HfSeTe (No. 156) by r²SCAN+rVV10 (remark: doubtful: it includes the strain energy of another functional's geometry) → formation energy -1.25 eV per atom
HfIn3N4 (No. 221), at the lattice parameters of HfSc3N4 by MACE-MPA-0 (machine-learned potential) → lowest optical phonon at the zone centre (negative if imaginary) 94.07 cm⁻¹
Hf2MoN4Zr (No. 156), under 2.5 GPa pressure by GGA-PBE → density of states within about 0.2 eV of the Fermi level 0.383 states/eV per atom
Ag2CuSn (No. 225) by GGA-PBE → resistivity times mean free path, ρλ (mean over directions) 13.21 10⁻¹⁶ Ω m²
antifluorite dilithium selenide (No. 225) by PBE+D3(BJ) → hole mass (harmonic mean over directions) 0.560 m_e, shear modulus (Hill average) 29.38 GPa, Young's modulus (Hill average) 70.51 GPa, elastic constant C11 73.28 GPa, elastic constant C12 22.11 GPa
Pt3Se8Zr (No. 12), -3% [001] uniaxial strain by PBE+D3(BJ) → longest distance from Pt to its first shell of neighbours 2.594 Å, mean transverse strain 1.271 %
ordered WSe1.5Te0.5, two-dimensional crystal, strained -1% along both in-plane axes by MACE-MPA-0+D3(BJ) (machine-learned potential) → energy relative to the unstrained cell 2.934 meV/atom, mean in-plane stress, positive in tension -1.456 N/m
ordered Ge0.5Si0.5O2 (No. 65), +3% biaxial strain in (001), no Poisson relaxation by GGA-PBEsol → mean distance to the nearest neighbour 1.839 Å, shortest distance from Si to its first shell of neighbours 1.807 Å, longest distance from Si to its first shell of neighbours 1.872 Å